{"compound": "HfO2(001) (monoclinic, fluorinated, bridging F: 7.6 nm⁻²)", "system": "F atom (in C5HF6O2; bonded to C; F-C 1.32 Å; one of 2 alike) of reacted hexafluoroacetylacetone (enol) (split into C5HF6O2 (on Hf) and H (on O)), areal coverage of 0.95 per square nanometer", "method": "r2SCAN ΔSCF on r2SCAN+rVV10 geometries", "remark": "not checked against measurements; one of several forms of this termination; the surface is metastable, as it has a lower form; other products may be lower", "core-level F 1s binding-energy shift (relative to F bonded to C in gaseous Hhfac, a mean over 3 such atoms) [eV]": -0.38, "initial-state part of the F 1s shift (relative to F bonded to C in gaseous Hhfac, a mean over 3 such atoms) [eV]": 0.65, "final-state (screening) part of the F 1s shift (relative to F bonded to C in gaseous Hhfac, a mean over 3 such atoms) [eV]": -1.03}
{"compound": "bare monoclinic ZrO2(-111)", "system": "F atom (bonded to Cl, and to Zr of the surface; one of 2 alike) of intact adsorbed ClF3, coverage 0.75 per nm²", "method": "r2SCAN ΔSCF on r2SCAN+rVV10 geometries", "remark": "not checked against measurements; at best metastable, as a reacted form is lower; less sure, as electrons probably drifted into a level that the hole pulls down", "core-level F 1s binding-energy shift (relative to F bonded to Cl in gaseous ClF3, F-Cl 1.71 Å) [eV]": -2.57, "final-state (screening) part of the F 1s shift (relative to F bonded to Cl in gaseous ClF3, F-Cl 1.71 Å) [eV]": -2.31}
{"compound": "bare wurtzite ZnO(10-10)", "system": "F atom (in ClF2; bonded to Cl) of reacted ClF3 (split into ClF2 (on O and Zn) and F (on Zn)), coverage 0.75 per nm²", "method": "PBEsol ΔSCF on r2SCAN+rVV10 geometries", "remark": "not checked against measurements; other products may be lower; less sure, as electrons probably drifted into a level that the hole pulls down", "core-level F 1s binding-energy shift (relative to F bonded to Cl in gaseous ClF3, a mean over 3 such atoms) [eV]": -2.99}